TiHf3SSe7 (No. 8), 2D form, 2 layers / PBE+D3(BJ) (remark: doubtful) / cleaving energy 0.52 J m⁻²
GaInSSe (No. 156), v(Se)⁰ defect (next to 3 Ga), 32-atom cell / PBE0@PBE / calculated largest energy gap near the Fermi level 1.405 eV / calculated gap between the highest occupied and lowest unoccupied levels 1.405 eV
Au5CuSn6 (R-3), neutral N interstitial, 24-atom cell, from the pure elements / PET-OMAD-S (machine-learned potential) / formation enthalpy 1.64 eV
AgLi(10-10) surface (No. 166), 6.8 Å film / PBE+D3(BJ) / DOS within ~0.2 eV of EF 0.339 states/eV per atom
Zn2Ge2AsP3 (No. 5) / r²SCAN+D3(BJ) / hole conductivity effective mass (directional harmonic mean) 0.193 mₑ / arithmetic mean of the Voigt and Reuss shear moduli 53.18 GPa / Young's modulus (Voigt–Reuss–Hill average) 131.6 GPa / Γ-point frequency of the computational cell's topmost phonon branch 391.0 1/cm / ν_VRH 0.238 / polycrystalline longitudinal sound velocity 5.821 km s⁻¹
ordered Cd0.5Zn0.5Te (No. 115), under -2% of biaxial strain in the (001) plane / PBE / length of lattice vector a 4.419 Å / c-axis lattice parameter 6.592 Å
Ag3Sb(100) surface (No. 59), 4.9 Å film / PBEsol+D3 / DOS within ~0.2 eV of EF 0.205 states/eV per atom
Al2GaAs3, slab cut parallel to the (100) plane, about 8 Å thick ({110} on the underlying cubic axes) / PBE / ionisation energy 5.24 eV
SnNbS4 (No. 12), 2D form, 1 layer / PBE+D3(BJ) / formation energy -0.66 eV atom⁻¹
Cd2SnF6(100) surface (No. 139), 5.9 Å film / PBE / ionisation energy 5.78 eV
Ga6Te3SeS2, 2D form / HSE06@PBE (remark: doubtful) / EA 3.97 eV
Pb6SeTe5 (No. 164) / MACE-MPA-0 (machine-learned potential) / second-order elastic constant C44 30.59 GPa / ν_VRH 0.275 / polycrystalline longitudinal sound velocity 2.916 km s⁻¹ / S-wave velocity of the polycrystalline material 1.624 km s⁻¹ / elastic-constant Debye temperature TD 165.4 K
B20 AlPt(001) surface, 7.4 Å film / r²SCAN+rVV10 / DOS within ~0.2 eV of EF 0.325 states/eV per atom
Ga3AsP2O12 (C2) / LDA / E_mix (ref. GaPO4 and GaAsO4, both P3121) 1.139 meV/atom
LuRbOS (No. 160) / PBE / second-order elastic constant C33 110.0 GPa / second-order elastic constant C44 24.62 GPa
NbWCN (Pmm2), Bi substituting for W, 25% Bi / r²SCAN / DOS within ~0.4 eV of EF 0.230 states/eV per atom
CrMnGe2(110) surface (No. 225), 4.1 Å film / LDA / DOS within ~0.2 eV of EF 0.755 states/eV per atom / degree of spin polarisation around EF 10.24 % / largest single-site spin moment (m_max) 2.379 Bohr magnetons
manganese monoboride (MnB), slab cut parallel to the (001) plane, about 8 Å thick, with Co for the outermost Mn / PBE / ⟨dNN⟩ 1.918 Å / z_max − z_min of the atomic positions 6.883 Å / distance from a substituted site to the nearest host atom in the film 2.027 Å
fcc cobalt metal(110) surface, 8.6 Å film / PBEsol / total magnetic moment per atom 1.72 μB per atom
Al6P2NAs3 (P31m) / MACE-MPA-0 (machine-learned potential) / formation energy -0.58 eV atom⁻¹
Fe5Ni (Cmmm), (100) surface, 6.0 Å film / PBE / DOS within ~0.2 eV of EF 1.033 states/eV per atom / degree of spin polarisation around EF -60.66 % / largest single-site spin moment (m_max) 2.837 Bohr magnetons
AlBNSb(11-20) surface (No. 160), 5.1 Å film / LDA / work function φ 4.57 eV
SnTiBa2O6 (No. 225), Pb(Sn) defect, 1 in 4 / r²SCAN / length of lattice vector a 8.169 Å / average nearest-neighbor distance at the 6-coordinate dopant site 2.146 Å / relative change in volume per atom 1.366 %
YAlO3 (Imma), Sc substituting for Y, 1 in 8 / PBE / energy of substitution 0.82 eV